Computed values

Q: What does r2SCAN-D4//ωB97X-D3(BJ) give for the entrance-channel complex of the protolysis PtCl2(CO)2(g) + (CH3)3CNH2(g) → Pt((CH3)3CNH)Cl(CO)2(g) + HCl(g) (total electron spin 0) (remark: not checked against measurements)?
A: The relative enthalpy ΔH at 298 K (isolated reactants taken as zero) is -29.9 kJ mol⁻¹.

Q: What does r2SCAN-D4//ωB97X-D3(BJ) give for the prereaction complex for MoO2Br2(g) + Si(NH2)3(g) → MoO2Br(g) + SiBr(NH2)3(g) (doublet; second reactant: a molecular model of a K centre, which is a threefold Si with an unpaired electron; surface modeled: silicon nitride) (remark: not checked against measurements)?
A: The relative enthalpy ΔH at 298 K (isolated reactants taken as zero) is -84.9 kJ mol⁻¹.

Q: What does r2SCAN-D4//ωB97X-D3(BJ) give for a gas-phase ligand-exchange intermediate (reactants Al(CH3)3 + AlH3, products AlH(CH3)2 + AlH2(CH3)) (total spin 0, having both the existing and the new bonds) (remark: not checked against measurements)?
A: The relative enthalpy ΔH at 298 K (isolated reactants taken as zero) is -130.6 kJ mol⁻¹.

Q: What does ωB97M-V//ωB97X-D3(BJ) give for the reactant complex of the gas-phase reaction HfCp2Cl2 + Si(OH)(NH2)3 → Hf(OSi(NH2)3)CpCl2 + CpH (singlet; second reactant: a molecular model of a silanol on nitride; surface modeled: silicon nitride) (remark: not checked against measurements)?
A: The relative enthalpy ΔH at 298 K (isolated reactants taken as zero) is -41.4 kJ mol⁻¹.

Q: What does ωB97M-V//ωB97X-D3(BJ) give for the reactant complex of the gas-phase abstraction Ru(C2H5)Cp(CO)2 + NH2 → Ru(C2H4)Cp(CO)2 + NH3 (spin multiplicity 2) (remark: not checked against measurements)?
A: The relative enthalpy ΔH at 298 K (isolated reactants taken as zero) is -9.6 kJ mol⁻¹.

Q: What does r2SCAN-D4//ωB97X-D3(BJ) give for the product complex of the gas-phase reaction RuCp2 + SiF(OSiH3)3 → RuCpF + Si(OSiH3)3(cyclo[CHCHCHCHCH]) (singlet; second reactant: a molecular model of a fluoride; surface modeled: silica) (remark: not checked against measurements)?
A: The relative enthalpy ΔH at 298 K (isolated reactants taken as zero) is 188.8 kJ mol⁻¹.

Task: estimate the ωB97M-V//ωB97X-D3(BJ) result for the product complex of the gas-phase reaction Ru(C2H5)Cp(CO)2 + SiCl(OSiH3)3 → RuCpCl(CO)2 + Si(OSiH3)3(CH2CH3) (singlet; second reactant: a molecular model of a chloride; surface modeled: silica) (remark: not checked against measurements).
Answer: relative enthalpy ΔH at 298 K (isolated reactants taken as zero) -39.8 kJ mol⁻¹

Q: What does ωB97M-V//ωB97X-D3(BJ) give for the reactant-side complex in the vapor-phase MoOF4 + Si(NH2)4 reaction producing Mo(OSi(NH2)3)(NH2)F4 (singlet; second reactant: a molecular model of an amino group; surface modeled: silicon nitride) (remark: not checked against measurements)?
A: The relative enthalpy ΔH at 298 K (isolated reactants taken as zero) is -67.3 kJ mol⁻¹.

Q: What does r2SCAN-D4//ωB97X-D3(BJ) give for the reactant complex of the gas-phase abstraction Ir(acac)(CO)2 + CH3 → Ir(CH3C(O)CHC(CH2)O)(CO)2 + CH4 (doublet; acac: acetylacetonate) (remark: not checked against measurements)?
A: The relative enthalpy ΔH at 298 K (isolated reactants taken as zero) is -4.1 kJ mol⁻¹.

Q: What does r2SCAN-D4//ωB97X-D3(BJ) give for an intermediate of the gas-phase ligand exchange RhCp(CO)2 + AlH3 → RhH(CO)2 + AlH2Cp (off-path singlet with both the original and the newly formed bonds) (remark: not checked against measurements)?
A: The relative enthalpy ΔH at 298 K (isolated reactants taken as zero) is -62.4 kJ mol⁻¹.

Task: estimate the ωB97M-V//ωB97X-D3(BJ) result for the product complex of the gas-phase ligand exchange Mo(N(CH3)2)4 + SiH2Cl2 → Mo(N(CH3)2)3Cl + SiH2ClN(CH3)2 (singlet) (remark: not checked against measurements).
Answer: relative enthalpy ΔH at 298 K (isolated reactants taken as zero) -84.0 kJ mol⁻¹

Q: What does r2SCAN-D4//ωB97X-D3(BJ) give for the pre-reactive complex for the silylation reaction ScCl3 + Si2H6 → Sc(SiH3)Cl2 + SiH3Cl in the gas phase (total electron spin 0) (remark: not checked against measurements)?
A: The relative enthalpy ΔH at 298 K (isolated reactants taken as zero) is -45.7 kJ mol⁻¹.

Q: What does PW6B95-D3(BJ)//ωB97X-D3(BJ) give for the prereaction complex for MoO2Br2(g) + Si(OH)(OSiH3)3(g) → MoO2(OH)Br(g) + SiBr(OSiH3)3(g) (singlet; second reactant: a molecular model of a lone silanol; surface modeled: silica) (remark: not checked against measurements)?
A: The relative enthalpy ΔH at 298 K (isolated reactants taken as zero) is -47.1 kJ mol⁻¹.

Task: estimate the PW6B95-D3(BJ)//ωB97X-D3(BJ) result for the reactant complex of the gas-phase abstraction MoO2I2 + CH3 → MoO2I + CH3I (doublet) (remark: not checked against measurements).
Answer: relative enthalpy ΔH at 298 K (isolated reactants taken as zero) -2.3 kJ mol⁻¹

Task: estimate the r2SCAN-D4//ωB97X-D3(BJ) result for the intermediate complex on the reactant side of the transition state for the gas-phase insertion NbCl5 + SiCl2 → Nb(SiCl3)Cl4 (total electron spin 0) (remark: not checked against measurements).
Answer: relative enthalpy ΔH at 298 K (isolated reactants taken as zero) -46.3 kJ mol⁻¹

Task: estimate the PW6B95-D3(BJ)//ωB97X-D3(BJ) result for the product adduct in the gas-phase ligand-exchange reaction of Rh(CH2CHCH2)3 with SiH2Cl2 to give Rh(CH2CHCH2)2Cl and SiH2ClCH2CHCH2 (total electron spin 0) (remark: not checked against measurements).
Answer: relative enthalpy ΔH at 298 K (isolated reactants taken as zero) -22.1 kJ mol⁻¹

Q: What does PW6B95-D3(BJ)//ωB97X-D3(BJ) give for the reactant complex of the gas-phase reaction Mo(cyclo[CH2CHCHCHCHCHCH])(CO)2 + Si(OH)2(OSiH3)2 → MoH(cyclo[CH2CHCHCHCHCHCH])(OSi(OH)(OSiH3)2)(CO)2 (singlet; second reactant: a molecular model of a geminal silanol; surface modeled: silica) (remark: not checked against measurements)?
A: The relative enthalpy ΔH at 298 K (isolated reactants taken as zero) is -118.3 kJ mol⁻¹.

Task: estimate the ωB97M-V//ωB97X-D3(BJ) result for the product adduct in the gas-phase ligand-exchange reaction of NbI5 with AlH3 to give NbHI4 and AlH2I (total electron spin 0) (remark: not checked against measurements).
Answer: relative enthalpy ΔH at 298 K (isolated reactants taken as zero) -194.8 kJ mol⁻¹

Task: estimate the r2SCAN-D4//ωB97X-D3(BJ) result for the reactant complex of the gas-phase oxidative addition Rh(MeCp) + NH3 → RhH(MeCp)(NH2) (triplet) (remark: not checked against measurements).
Answer: relative enthalpy ΔH at 298 K (isolated reactants taken as zero) -119.9 kJ mol⁻¹

Q: What does r2SCAN-D4//ωB97X-D3(BJ) give for the intermediate complex on the reactant side of the transition state for the gas-phase insertion NbF5 + SiCl2 → Nb(SiCl2F)F4 (total electron spin 0) (remark: not checked against measurements)?
A: The relative enthalpy ΔH at 298 K (isolated reactants taken as zero) is -62.2 kJ mol⁻¹.

Q: What does r2SCAN-D4//ωB97X-D3(BJ) give for the post-reaction complex of the abstraction WF6 + H → WF5 + HF in the gas phase (spin multiplicity 2) (remark: not checked against measurements; strong spin-orbit coupling is left out)?
A: The relative enthalpy ΔH at 298 K (isolated reactants taken as zero) is -71.5 kJ mol⁻¹.

Q: What does r2SCAN-D4//ωB97X-D3(BJ) give for the complex of IrF5 with SiCl3F produced in the gas-phase abstraction reaction between IrF6 and SiCl3 (triplet spin state) (remark: not checked against measurements; strong spin-orbit coupling is left out)?
A: The relative enthalpy ΔH at 298 K (isolated reactants taken as zero) is -343.6 kJ mol⁻¹.

Q: What does ωB97M-V//ωB97X-D3(BJ) give for the product adduct in the gas-phase ligand-exchange reaction of IrF6 with BCl3 to give IrClF5 and BCl2F (spin multiplicity 4) (remark: not checked against measurements; strong spin-orbit coupling is left out)?
A: The relative enthalpy ΔH at 298 K (isolated reactants taken as zero) is -119.6 kJ mol⁻¹.

Task: estimate the PW6B95-D3(BJ)//ωB97X-D3(BJ) result for the product complex of the gas-phase ligand exchange Pt(acac)2 + SiH2Cl2 → Pt(acac)Cl + SiH2ClOC(CH3)(CHC(CH3)(O)) (singlet; acac: acetylacetonate) (remark: not checked against measurements).
Answer: relative enthalpy ΔH at 298 K (isolated reactants taken as zero) -34.2 kJ mol⁻¹

Task: estimate the r2SCAN-D4//ωB97X-D3(BJ) result for the entrance-channel complex of the gas-phase SiH2Cl2 + AlH3 → SiH3Cl + AlH2Cl exchange reaction (total electron spin 0) (remark: not checked against measurements).
Answer: relative enthalpy ΔH at 298 K (isolated reactants taken as zero) -35.8 kJ mol⁻¹

Task: estimate the ωB97M-V//ωB97X-D3(BJ) result for the reactant-side complex on the gas-phase abstraction pathway from Zn(C2H5)2 + H to Zn(CH3CH)(C2H5) + H2 (spin multiplicity 2) (remark: not checked against measurements).
Answer: relative enthalpy ΔH at 298 K (isolated reactants taken as zero) -70.1 kJ mol⁻¹

Q: What does PBE0-D3(BJ)//ωB97X-D3(BJ) give for the reactant complex of the gas-phase addition WOF4 + CH3OH → W(CH3O)(OH)F4 (singlet) (remark: not checked against measurements)?
A: The relative enthalpy ΔH at 298 K (isolated reactants taken as zero) is -38.8 kJ mol⁻¹.

Q: What does ωB97M-V//ωB97X-D3(BJ) give for the encounter complex in the gas-phase addition reaction of WO2Cl2 with NH3 yielding W(NH2O)(OH)Cl2 (total electron spin 0) (remark: not checked against measurements; strong spin-orbit coupling is left out)?
A: The relative enthalpy ΔH at 298 K (isolated reactants taken as zero) is -81.8 kJ mol⁻¹.

Q: What does r2SCAN-D4//ωB97X-D3(BJ) give for the reactant complex of the gas-phase ligand exchange Nb((CH3)3CN)(N(CH3)2)3 + Al(CH3)3 → Nb((CH3)3CN)(N(CH3)2)2(CH3) + Al(N(CH3)2)(CH3)2 (total electron spin 0) (remark: not checked against measurements)?
A: The relative enthalpy ΔH at 298 K (isolated reactants taken as zero) is -100.7 kJ mol⁻¹.

Task: estimate the PBE0-D3(BJ)//ωB97X-D3(BJ) result for the product complex of the gas-phase ligand exchange Cu(iPr-amd) + Al(CH3)2Cl → CuCl + Al(iPr-amd)(CH3)2 (singlet; iPr-amd: N,N'-diisopropylacetamidinate) (remark: not checked against measurements).
Answer: relative enthalpy ΔH at 298 K (isolated reactants taken as zero) -257.4 kJ mol⁻¹

Q: What does PBE0-D3(BJ)//ωB97X-D3(BJ) give for the product complex of the gas-phase reaction Si(OCH3)3(CH2CH2CH3) + B(OH)(OSiH3)2 → Si(OCH3)2(CH2CH2CH3)(OB(OSiH3)2) + CH3OH (singlet; second reactant: a molecular model of boron's hydroxyl; surface modeled: silica) (remark: not checked against measurements)?
A: The relative enthalpy ΔH at 298 K (isolated reactants taken as zero) is -41.8 kJ mol⁻¹.

Q: What does PW6B95-D3(BJ)//ωB97X-D3(BJ) give for the entrance-channel complex of the gas-phase Si(OCH3)4 + BH3 → SiH(OCH3)3 + BH2OCH3 exchange reaction (total electron spin 0) (remark: not checked against measurements)?
A: The relative enthalpy ΔH at 298 K (isolated reactants taken as zero) is -80.7 kJ mol⁻¹.